Computed values

| compound | space group | method | result |
|---|---|---|---|
| ZrZn3SrN4 | P4_2/m | r2SCAN with independent particles and HSE06's gap | IPA optical dielectric constant 6.20; reciprocal dispersive power 12.9; difference in optical absorption threshold between polarizations 0.15 eV; photovoltaic efficiency limit for an absorber thickness of 500 nm 4.7 %; optical absorption coefficient α at 589 nm 0.00 per μm |
| α-BiLi | - | r²SCAN | r2SCAN electron-phonon resistivity at 300 K in the lowest-resistivity direction 9.84 micro-ohm cm; r2SCAN electrical resistivity anisotropy ratio (max/min) 2.64; ρph(77 K) from Ziman's formula with r2SCAN 2.76 micro-ohm cm; phonon-limited (1/ρ)(dρ/dT) at T = 300 K from r2SCAN 0.34 % per K; Drude relaxation time at 300 K (r2SCAN) 5.2 fs; Drude plasma frequency calculated with r2SCAN 8.69 eV |
| Re7Sr4O28Cl | P2 | r²SCAN | net magnetization 0.0 μB per atom |
| antiperovskite InNd3C | - | r2SCAN, from the optical spectrum | ωp,intra 1.59 eV |